ordered SrSe0.5Te0.5 in No. 166
functional: PBEsol
static ε_r: 11.7

Li3Tl2Br5 in No. 12
functional: HSE06
computed smallest direct gap: 4.263 eV

BaSr2CaSe4 in No. 65, ε_biax = -1.5% in the (010) plane
functional: LDA
volume per atom: 28.2 A^3/atom

InPS4 in No. 82, uniaxially strained by +1.5% along [001]
functional: PBEsol on HSE06 bands + SOC
isotropically averaged electron mobility μ_e at 300 K: 59.01 cm²/(V s)
electron mobility along the stress direction at 300 K: 49.33 cm²/(V s)
average electron mobility perpendicular to the stress at 300 K: 63.84 cm²/(V s)
directionally averaged hole mobility at 300 K: 19.40 cm²/(V s)
μ_h along the stress axis at 300 K: 22.69 cm²/(V s)
μ_p (⊥ stress, avg., 300 K): 17.76 cm²/(V s)

Zr2InSn in P4/mmm
functional: PBEsol
volume per atom: 21.4 A^3/atom

ScYAl2N4 in No. 10
functional: PBEsol
remark: doubtful
static ε_r: 37.3

Cs5F4I in No. 12
functional: DD-r2SCANH
computed band gap E_g: 6.30 eV

LaPd2SbAs in Cmcm, on the lattice of LaMn2SbAs
functional: HSE06
computed band gap E_g: 0.00 eV

TiTa2NbC4 in P4/mmm
functional: PBEsol
volume per atom: 10.7 A^3/atom

CaPdRuGe2 in No. 119
functional: PBEsol
elastic constant C33: 172.8 GPa
elastic constant C44: 54.43 GPa
ν_H: 0.277
polycrystalline longitudinal sound velocity: 5.114 km/s
transverse acoustic velocity v_T in polycrystalline form: 2.841 km/s
Θ_D (elastic): 360.7 K

CaGeTe2 in No. 166, at 4 GPa
functional: r2SCAN0
computed band gap E_g: 2.63 eV

SnPtS2Se2 in C2/m, +0.8% uniaxial strain along [001]
functional: PET-MAD-S 1.6+D3(BJ) (machine-learned potential)
lowest optical phonon frequency at Γ (imaginary shown as negative): 86.73 cm^-1

Al4N3P in No. 8
functional: r2SCAN-L
volume per atom: 12.4 A^3/atom

Mn2SnTe4 in Cmmm
functional: r2SCAN
remark: not the ground state
near-Fermi-level density of states (DOS, window half-width ≈ 0.2 eV): 0.278 states/eV per atom
maximum local spin moment: 4.445 μB

Sn3SeS in Cmcm
functional: PET-OMat-S (machine-learned potential)
volume per atom: 27.1 A^3/atom

Mg3Zr2 in No. 166
functional: SevenNet-l3i5 (machine-learned potential)
volume per atom: 23.5 A^3/atom